Computed values

Formula  Space group  Theory  Net magnetic moment [μB/atom]
Cu12Fe17RuO40  P-1, #2  r²SCAN  0.00